According to optB88-vdW//r2SCAN+rVV10, the reaction O-H* + MoO2Cl2 → O-MoO2Cl* + HCl at a full inhibitor layer of trimethoxy(propyl)silane (bound by Si(nPr)(OMe)3 + H* → SiC5H13O2* + CH4O; 2.0 per nm²), less one molecule per cell, on a-TiO2 (4.1 OH/nm²) (in-plane cell area 1.46 nm²) (remark: not checked against measurements; one patch of a glass that a learned potential made) has a transition-state energy relative to the separated reactants of -0.19 eV, an activation barrier relative to the adsorbed state of 1.02 eV, a transition-state destabilization by the inhibitor (positive if raised), inhibited minus uninhibited surface at their respective best sites of 0.58 eV, an adsorbed-product state energy with respect to the isolated reactants of -0.70 eV and an overall reaction energy, separated reactants to separated products of -0.18 eV.
According to optB88-vdW//r2SCAN+rVV10, the reaction [C4H12NSi]* + Ru(dmbd)(CO)3 → [C4H12NSi]Ru(dmbd)(CO)2* + CO (Ru(dmbd)(CO)3 = tricarbonyl(2,3-dimethylbutadiene)ruthenium) at a full inhibitor layer of bis(dimethylamino)dimethylsilane (bound by SiMe2(NMe2)2 + H* → SiC4H12N* + C2H7N; 2.1 per nm²), less one molecule per cell, on a-SiO2 (4.1 OH/nm²) (in-plane cell area 1.45 nm²) (remark: not checked against measurements; a higher saddle may lie on the way; an unconfirmed saddle; one patch of a glass that a learned potential made; the reference layer relaxed to a lower form; the slab has a lower form) has a transition-state energy relative to the separated reactants of 1.00 eV and an activation barrier relative to the adsorbed state of 1.91 eV.
At the r2SCAN+rVV10 level, the reaction [C2H3O2]* + Ru(EtCp)(NC4H4) → EtCp* + [C2H3O2]Ru(NC4H4) (Ru(EtCp)(NC4H4) = (ethylcyclopentadienyl)(pyrrolyl)ruthenium) at a full inhibitor layer of acetic acid (bound by AcOH + NH2* → C2H3O2* + NH3; 4.3 per nm²), less one molecule per cell, on amorphous Si3N4 with 4.3 NH2 and 4.3 NH per nm² (1.16 nm² cell) (remark: not checked against measurements; from a constrained structure, not a true saddle; its edge-sharing tetrahedra may be unusually reactive; one patch of a glass that a learned potential made; the slab has a lower form) shows a transition-state energy relative to the separated reactants of 4.21 eV and an activation barrier relative to the adsorbed state of 5.27 eV.
According to rev-vdW-DF2//r2SCAN+rVV10, the reaction O-H* + Hf(NMe2)4 → O-Hf(NMe2)3* + HNMe2 (Hf(NMe2)4 = tetrakis(dimethylamido)hafnium) at a full inhibitor layer of methanethiol (bound by MeSH + OH* → CH3S* + H2O; 3.3 per nm²), less one molecule per cell, on a-HfO2 (6.7 OH/nm²) (in-plane cell area 1.19 nm²) (remark: not checked against measurements; one patch of a glass that a learned potential made) has a transition-state energy relative to the separated reactants of -1.07 eV, an activation barrier relative to the adsorbed state of 0.02 eV, a transition-state destabilization by the inhibitor (positive if raised), inhibited minus uninhibited surface at their respective best sites of 0.59 eV, an adsorbed-product state energy with respect to the isolated reactants of -1.47 eV and an overall reaction energy, separated reactants to separated products of -1.47 eV.
At the r2SCAN+rVV10 level, the reaction Hf(NMe2)4 → Hf(NMe2)3* + NMe2* (Hf(NMe2)4 = tetrakis(dimethylamido)hafnium) at a full inhibitor layer of butyl(dimethylamino)dimethylsilane (bound by SiMe2(nBu)(NMe2) → SiC8H20N* + ½ H2; 2.0 per nm²) on bare (110) face of tungsten (in-plane cell area 1.48 nm²) (remark: not checked against measurements) shows a transition-state energy relative to the separated reactants of 1.61 eV, an activation barrier relative to the adsorbed state of 2.52 eV and a transition-state destabilization by the inhibitor (positive if raised), inhibited minus uninhibited surface at their respective best sites of 5.19 eV.
At the optB88-vdW//r2SCAN+rVV10 level, the reaction [C5H7O2]* + Mo(PhEt)2 → [C5H7O2]Mo(PhEt)* + PhEt (Mo(PhEt)2 = bis(ethylbenzene)molybdenum) at a full inhibitor layer of acetylacetone (enol) (bound by Hacac → C5H7O2* + ½ H2; 3.4 per nm²), less one molecule per cell, on bare TiN(100) slab (in-plane cell area 1.78 nm²) (remark: not checked against measurements; from a constrained structure, not a true saddle) shows a transition-state energy relative to the separated reactants of 2.07 eV.
According to r2SCAN+rVV10, the reaction Ru(tmm)(CO)3 → Ru(CO)3* + tmm* (Ru(tmm)(CO)3 = tricarbonyl(trimethylenemethane)ruthenium) at a full inhibitor layer of benzenethiol (bound by PhSH → C6H5S* + ½ H2; 5.4 per nm²) on bare (111) face of copper (in-plane cell area 1.48 nm²) (remark: not checked against measurements; a surface atom is drawn up, over an unknown barrier; from a constrained structure, not a true saddle; its electronic state is in doubt) has a transition-state energy relative to the separated reactants of 3.45 eV, an activation barrier relative to the adsorbed state of 3.84 eV and a transition-state destabilization by the inhibitor (positive if raised), inhibited minus uninhibited surface at their respective best sites of 3.99 eV.
According to r2SCAN+rVV10, the reaction O-H* + Zr(NMe2)4 → O-Zr(NMe2)3* + HNMe2 (Zr(NMe2)4 = tetrakis(dimethylamido)zirconium) at a full inhibitor layer of (dimethylamino)trimethylsilane (bound by SiMe3(NMe2) + H* → SiC3H9* + C2H7N; 3.0 per nm²), less one molecule per cell, on hydroxylated ZrO2(-111) in the monoclinic phase, with 4.5 bridging OH/nm² (in-plane cell area 1.33 nm²) (remark: not checked against measurements; a higher saddle may lie on the way; an unconfirmed saddle) has a transition-state energy relative to the separated reactants of -0.72 eV, an activation barrier relative to the adsorbed state of 0.50 eV and a transition-state destabilization by the inhibitor (positive if raised), inhibited minus uninhibited surface at their respective best sites of 1.87 eV.
According to r2SCAN+rVV10, the reaction [C2H3O2]* + MoO2Cl2 → Cl* + [C2H3O2]MoO2Cl at a full inhibitor layer of acetic acid (bound by AcOH + OH* → C2H3O2* + H2O; 3.4 per nm²), less one molecule per cell, on amorphous WO3 with 4.1 OH per nm² (a model of tungsten's native oxide) (1.46 nm² cell) (remark: not checked against measurements; from a constrained structure, not a true saddle; one patch of a glass that a learned potential made) has a transition-state energy relative to the separated reactants of 1.19 eV and an activation barrier relative to the adsorbed state of 2.01 eV.
At the r2SCAN+rVV10 level, the reaction Hf(OiPr)4 → Hf(OiPr)3* + OiPr* (Hf(OiPr)4 = tetraisopropoxohafnium) on (0001) surface of wurtzite CoO bearing 5.7 bridging OH groups per square nanometre, representing cobalt native oxide (in-plane cell area 1.40 nm²) (remark: this method missed its lab check on barriers; the saddle may be that of another motion) shows a transition-state energy relative to the separated reactants of -1.86 eV.
According to r2SCAN+rVV10, the reaction Si-N + HBr → Si-Br + H-N of one molecule with one Si-N bond in hydrogenated amorphous silicon carbonitride (SiCN:H) with 39% H (modelled as Si36N22C28H54) (at one 1.79 Å bond picked for a low product, with the attacked Si bonded to 4 N, and the leaving N to 3 Si at angles of 112° and 127° to the bond) (remark: barely checked against measurements; the glass is a bond-switching model; probably about 0.2 eV too low, to judge by coupled cluster on molecules) has an energy of the transition state with respect to the separated reactants (free molecule and glass) of 3.59 eV and an activation energy relative to the molecule's lowest-energy state next to the bond of 3.97 eV.
According to rev-vdW-DF2//r2SCAN+rVV10, the reaction O-H* + MoO2Cl2 → O-MoO2Cl* + HCl at a full inhibitor layer of hexanethiol (bound by HexSH + OH* → C6H13S* + H2O; 4.5 per nm²), less one molecule per cell, on a-Al2O3 (7.2 OH/nm²) (in-plane cell area 1.11 nm²) (remark: not checked against measurements; from a constrained structure, not a true saddle; one patch of a glass that a learned potential made; the slab has a lower form) has a transition-state energy relative to the separated reactants of 0.48 eV and an activation barrier relative to the adsorbed state of 0.87 eV.